1. monoclinic As<sub>3</sub>C<sub>3</sub>V<sub>4</sub>W<sub>2</sub> in C2/c: DFT-r2SCAN Bader volume averaged over V sites 8.7 Å3, Bader volume averaged over W sites 12.8 Å3, Bader volume averaged over C sites 10.7 Å3, Bader volume averaged over As sites 18.5 Å3
2. NiIr3Ga3 in Cmmm: DFT-r2SCAN Bader volume averaged over Ni sites 11.7 Å3, Bader volume averaged over Ir sites 18.0 Å3, Bader volume averaged over Ga sites 11.9 Å3
3. BaAs2O6 in P63/mcm: DFT-r2SCAN electron effective mass in the ab plane 0.46 mₑ, electron effective mass along [001] 0.63 mₑ
4. tetragonal B<sub>2</sub>GeNb<sub>2</sub>Ru<sub>5</sub> in P4/mbm: DFT-r2SCAN Bader volume averaged over Nb sites 12.7 Å3, Bader volume averaged over Ru sites 15.1 Å3, Bader volume averaged over Ge sites 12.4 Å3, Bader volume averaged over B sites 7.1 Å3
5. monoclinic Nb<sub>2</sub>Pt<sub>6</sub>Ru in C2/m: DFT-r2SCAN volume per atom 15.5 Å³ per atom
6. trigonal AsKO<sub>6</sub>Se in P312: r2SCAN shifted to the HSE06 gap threshold energy for direct absorption of 1 per micrometer 5.19 eV, calculated absorption edge offset above E<sub>g</sub> 0.35 eV, threshold energy for direct absorption of 10 per micrometer 5.59 eV, direct optical absorption coefficient α at λ = 589 nm 0.00 per μm, ideal solar cell efficiency for a 0.5 μm thick absorber with direct absorption only 0.0 %
7. orthorhombic BaTe<sub>4</sub>Tm<sub>2</sub> in Pnma: r2SCAN+rVV10 electron effective mass along b 0.21 mₑ, electron effective mass along [001] 0.58 mₑ, conduction-band effective mass along a 0.99 mₑ
8. monoclinic CrCuTe<sub>4</sub> in P2/m: r2SCAN+rVV10 single-crystal elastic constant C44 20.4 GPa, single-crystal elastic constant C55 25.8 GPa, single-crystal elastic constant C66 22.7 GPa, single-crystal elastic constant C15 6.1 GPa, single-crystal elastic constant C25 -11.3 GPa, single-crystal elastic constant C35 5.3 GPa
9. Tl4SBrF in P21/m: r2SCAN+rVV10 n(Tl 6s) per atom summed over filled states 1.7, occupied Tl 6s band center relative to the valence band maximum -4.47 eV, n(Tl 6p) per atom summed over filled states 0.8, occupied Tl 6p band center relative to the valence band maximum -3.37 eV, n(S 3p) per atom summed over filled states 4.6, occupied S 3p band center relative to the valence band maximum -1.71 eV
10. monoclinic AuBiSrTe<sub>3</sub> in P2<sub>1</sub>/m: r2SCAN+rVV10 energy separation between the two highest valence bands 0.47 eV
11. monoclinic Al<sub>11</sub>Mg<sub>17</sub>Sn in Cm: DFT-r2SCAN n(Al 3p) per atom summed over filled states 3.0, occupied Al 3p band centre relative to E<sub>F</sub> -3.26 eV, n(Sn 5s) per atom summed over filled states 1.6, occupied Sn 5s band centre relative to E<sub>F</sub> -7.78 eV, n(Sn 5p) per atom summed over filled states 3.6, occupied Sn 5p band centre relative to E<sub>F</sub> -3.53 eV
12. rhombohedral BiGe<sub>3</sub>LiTe<sub>5</sub> in R3m: r2SCAN+rVV10 shifted to the HSE06 gap refractive index for 589 nm light polarised normal to the c axis 6.01, c-axis refractive index at 589 nm 7.05
13. hexagonal CrCsH<sub>3</sub> in P6<sub>3</sub>/mmc: DFT-r2SCAN Bader volume averaged over Cs sites 40.7 Å3, Bader volume averaged over Cr sites 14.0 Å3, Bader volume averaged over H sites 12.4 Å3
14. trigonal F<sub>2</sub>O<sub>6</sub>P<sub>2</sub>Ti in P-3: r2SCAN+rVV10 bulk modulus K 31 GPa
15. hexagonal As<sub>3</sub>Ba<sub>2</sub>Pd<sub>6</sub> in P-62m: DFT-r2SCAN Ba 5d partial density of states at the Fermi level per eV per Ba atom 0.16, Pd 4d partial density of states at the Fermi level per eV per Pd atom 0.19, As 4s partial density of states at the Fermi level per eV per As atom 0.018, As 4p partial density of states at the Fermi level per eV per As atom 0.26
16. K2BaYF8 in I-4m2: DFT-r2SCAN formation enthalpy -3.50 eV/atom